Simulation summary

Within DFT (r2SCAN), tetragonal TaCo$_4$Al$_5$ (P4/mmm, no. 123) ((001)-plane biaxial strain: -0.5%) is found to have a strain normal to the (001) plane of 0.417 %.